Calculated properties

Within r2SCAN+rVV10, a C dangling bond (backed by three Si) near the interface of SiO2 on the polar faces of 4H-SiC (0.8 Å into the 4H-SiC from interface 2, the C face, (000-1), of 4H-SiC against SiO2, total charge 0, reaction: C-H + H2O → C-OH + H2) (remark: one path at one site in one model; not checked against measurements) is found to have a reaction energy (final less initial state) of 2.28 eV.
interstitial F in amorphous In-Zn oxide (In:Zn = 1:2) (at a site where it rests at charge -1 as a fluoride ion, with F bonded to Zn at 1.90 Å, In at 2.44 Å, Fermi level at the conduction band minimum, against ½F2) was studied in HISS (remark: a learned potential made the glass; not checked against measurements; one site in one model; includes a lasting rearrangement of the glass), where its formation energy (charge -1) equals -3.89 eV.
Within ωB97M-V//ωB97X-D3(BJ), gaseous ScH(NEtMe)2 (name: bis(ethylmethylamido)hydridoscandium) is found to have a N 2p share of the orbital emptied by vertical ionization of 70 %, a H 1s share of the orbital emptied by vertical ionization of 13 %, a Sc 3d share of the orbital emptied by vertical ionization of 7 %, a C 2p share of the orbital emptied by vertical ionization of 6 % and a root-mean-square radius of the orbital emptied by vertical ionization of 1.7 Å.
Within DD-RSH-CAM, Ce on Al's site in rhombohedral LaAlO3 in R-3c (remark: a further charge may be stable; not checked against measurements) is found to have a highest stable charge of 1 e and a lowest stable charge of 0.00 e.
Within a collision-limit estimate on r2SCAN-D4//PBE0-D3(BJ), the gas-phase reaction Cr(CO)5(PF3) → Cr(CO)5 + PF3 (remark: not checked against measurements) is found to have a log10 of an upper bound on the high-pressure rate constant in s⁻¹ (200 °C) of 0.0, a log10 of an upper bound on the high-pressure rate constant in s⁻¹ (300 °C) of 3.3 and a log10 of an upper bound on the high-pressure rate constant in s⁻¹ (400 °C) of 5.7.
Within HSE, an oxygen-on-nitrogen antisite defect (ON) in sinoite (Si2N2O) (net spin 1 μB at charge 0 and 0 μB at charge -1, in a metastable form at charge -1) (remark: one charge is never the lowest (negative U); such values missed their lab check) is found to have an emission width at 0 K (hole capture at charge -1) of 0.70 eV.
A selenium atom occupying an oxygen lattice site (SeO) in paratellurite (TeO2) was studied in HSE (remark: the host's gap may be too narrow), where its transition level above valence band (+2/0) equals 1.41 eV, its transition level below conduction band (+2/0) equals 2.78 eV, its transition level above valence band (0/-2) equals 3.22 eV and its transition level below conduction band (0/-2) equals 0.97 eV.
an excess Ag atom in non-crystalline AlN (charge -1, Fermi level at mid-gap, mean over cells' lowest sites) was studied in r²SCAN (remark: not checked against measurements; a learned potential made the glass), where its solution energy (against bulk Ag) equals 2.83 eV and its solution energy (against a free Ag atom) equals -0.04 eV.
Within binary-encounter-Bethe (BEB) theory on G0W0 levels//ωB97X-D3(BJ), gaseous GeMeI2 (name: diiodo(methyl)germanium) (remark: not checked against measurements) is found to have an electron-impact ionization rate coefficient (Maxwellian electrons, kT = 2 eV) of 1.1e-15 m³/s, an electron-impact ionization rate coefficient (Maxwellian electrons, kT = 3 eV) of 7.4e-15 m³/s, an electron-impact ionization rate coefficient (Maxwellian electrons, kT = 5 eV) of 3.9e-14 m³/s and an electron-impact ionization rate coefficient (Maxwellian electrons, kT = 10 eV) of 1.7e-13 m³/s.
The reaction O-SiH3* + iPrOH → O-SiH2(OiPr)* + H2 (co-reactant's ligand exchange; following O-H* + SiH3(NiPr2) → O-SiH3* + HNiPr2; the grafted Si is bonded to one O of the surface) on α-cristobalite SiO2(101) at a hydroxyl coverage of 4.9 nm⁻² (one OH per silanol Si) (1.63 nm² cell) was studied in HSE06-D3(BJ)//r2SCAN+rVV10, where its lowest unoccupied level of the slab (after the step, with any gaseous product gone, relative to vacuum) equals -1.02 eV.
The 16 O atoms (those within 4 Å of the defect) at an O vacancy with one H 2.2 Å away (charge -1; as H on metal; the missing O was bonded to 2 Ga and 1 Zn; the metals nearest to the vacant site are Ga at 1.6 Å, Zn at 1.7 Å, Ga at 2.7 Å, Zn at 3.1 Å and Zn at 3.2 Å) in amorphous In-Ga-Zn oxide (In:Ga:Zn = 1:1:2) was studied in r²SCAN (remark: not checked against measurements; a learned potential made the glass; metals trap two of the electrons, and in HSE06 such forms are almost never as stable as charge +1; includes a lasting rearrangement of the glass; without the cell's charged background, about 0.2 eV higher per unit of positive charge), where its mean initial-state O 1s binding-energy shift (relative to the same atoms without the defect) equals -0.13 eV.
Within r2SCAN+rVV10, the reaction As (adatom) + P (top layer) → As (top layer) + P (adatom) (an adatom's exchange into the top layer) on clean InP (110) (1.47 nm² cell) (remark: not checked against measurements) is found to have a reaction energy of 0.13 eV.
Within r²SCAN, a free-standing 2.15 nm diameter [110] nanowire of Ir in Fm-3m (69 atoms per repeat, 300 K, current along the wire) (remark: not checked against measurements) is found to have a ballistic conductance of 69.7 G₀, a ballistic conductance per cross-sectional area of 1.49 ×10¹⁵ S/m², a ratio to the bulk's ballistic conductance per area of 0.743 and a ratio to the bulk's conductivity (at the same constant relaxation time) of 0.468.
The lithium–tin complex (LiZn–SnZn) in wurtzite ZnO (in its lowest form at each charge) was studied in HSE (remark: not checked against measurements), where its lowest principal value of the elastic dipole (positive if it expands the crystal) (charge +1, Fermi level at the valence band top) equals 2.7 eV, its middle principal value of the elastic dipole (positive if it expands the crystal) (charge +1, Fermi level at the valence band top) equals 8.9 eV and its highest principal value of the elastic dipole (positive if it expands the crystal) (charge +1, Fermi level at the valence band top) equals 9.2 eV.
An In atom (neighbours O at 2.05, 2.12, 2.16, 2.18 and 2.20 Å; nearest metal In at 3.17 Å; 2.13 Å from the defect) at an O vacancy (charge +2; the missing O was bonded to 4 In; nearest metals In at 2.1 Å, In at 2.1 Å, In at 2.6 Å, In at 3.0 Å and In at 3.5 Å) in amorphous In2O3 was studied in r²SCAN (remark: not checked against measurements; a learned potential made the glass; without the cell's charged background, about 0.2 eV higher per unit of positive charge; with the core hole its sign may differ), where its initial-state In 1s binding-energy shift (relative to its element's mean in the defect-free film) equals 0.22 eV and its initial-state In 1s binding-energy shift (relative to the same atom without the defect) equals 0.43 eV.
Within r2SCAN molecular dynamics, one impact of a neutral 15 eV Ar atom on rearranged form of amorphous Al2O3 with F (incident along the normal, aimed at a point 0.1 Å from the middle of the widest gap between the top atoms, on a line that passes 0.39 Å from Al 1.4 Å below the top and 1.55 Å from O 0.9 Å below the top, slab at 0 K) (remark: one trajectory, not a mean; a learned potential made the glass) is found to have a kinetic energy of the atoms that stay (at the run's end, after 209 fs) of 5.21 eV, a gain in potential energy (at the run's end, after 209 fs) of 4.90 eV and an energy carried off by the damping that stands for the surrounding solid (at the run's end, after 209 fs) of 3.20 eV.
Within r2SCAN molecular dynamics, one impact of a neutral 50 eV Ar atom on (100)-oriented silicon with 13.5 × 10¹⁴ fluorine atoms/cm² added to its bare p(2×2) asymmetric-dimer surface (incident along the normal, aimed at a point 0.1 Å from the highest Si atom, on a line that passes 1.30 Å from F 0.8 Å above the top and 1.50 Å from F 0.6 Å above the top, slab at 0 K, at the moment of the greatest force on the projectile) (remark: one trajectory, not a mean) is found to have a force on the projectile of 82.0 eV/Å, a distance from the projectile to the nearest Si atom of 1.36 Å and a kinetic energy of the projectile of 10.06 eV.
A magnesium atom occupying a silicon lattice site (MgSi) in 3C-SiC in F-43m, cubic (3C polytype, charge -1, spin 1/2, about C3v symmetry, nucleus: Si with 4 C at 1.88 to 1.89 Å, 3.38 Å from the atom with the most spin, mean of 3 alike) was studied in HSE, where its net spin on the atom (in its Voronoi cell) equals -0.001 electrons and its net p spin on the atom (in its PAW sphere) equals -0.001 electrons.
The calcium–fluorine complex (CaGa–FN) in wurtzite GaN in P63mc, hexagonal (charge 0, spin 1/2, about C1 symmetry, nucleus: N with 4 Ga at 1.95 to 1.96 Å, 1.96 Å from the atom with the most spin) was studied in DD-PBE0 on HSE06 geometries (remark: this charge is never the stable one), where its isotropic ¹⁴N hyperfine coupling a equals 19.1 MHz, its axial ¹⁴N hyperfine coupling b (A∥ = a + 2b) equals 2.21 MHz, its quadrupole coupling eQVzz/h of ¹⁴N equals 0.10 MHz and its net spin on the atom (in its Voronoi cell) equals 0.047 electrons.
Within ωB97M-V/SMD//B3LYP-D4 with no outer waters, aqueous [Te(C4H4O6)(OH)2] (seesaw, singlet, ligand bound by 1 alcohol O and 1 carboxyl O, protonated at alcohol O and carboxyl O; ligand, in any protonation state: L-tartrate) is found to have an intrinsic atomic orbital charge on Te of 2.13 e, an intrinsic atomic orbital charge on the L-tartrate ligand of -1.23 e, a mean intrinsic atomic orbital charge per hydroxide ligand of -0.45 e and an intrinsic atomic orbital charge on the most positive H of 0.426 e.
Within binary-encounter-Bethe (BEB) theory on G0W0 levels//ωB97X-D3(BJ), gaseous IrO2F (name: fluorodioxoiridium) (remark: not checked against measurements) is found to have a peak total electron-impact ionization cross section of 9.03 Å² and an electron energy at the peak of the ionization cross section of 98 eV.
Within PBEsol at r2SCAN's lattice, the aluminum–nitrogen complex (AlY–NO) in cubic Y2O3 (charge +2, C1 symmetry, local vibrational mode: the 3rd highest of 5, shared by the defect's Al and N) (remark: its lab check passed, but had no case like this) is found to have a harmonic wavenumber of 660 cm-1.
Within BEEF-vdW on rev-vdW-DF2 geometries, an ordered monolayer of the phosphonic acid C11H26NO3P (R-PO(OH)2 → RPO3H* + ½ H2, R = 11-aminoundecyl) on pristine Cu(100) (4.51 molecules per nm², 2 per cell) (remark: this kind of calculation missed its lab check; such changes were mostly too negative) is found to have a change in work function on coating of -0.13 eV.
the surface reaction HI_ad → H_ad + I_ad on Ru(0001) in the presence of 6.9 preadsorbed Cl per nm² (1.02 nm² cell) was studied in RPBE//rev-vdW-DF2 (remark: any barrier to entering the layer is left out), where its energy of the transition state relative to the gas-phase reactant equals 0.86 eV.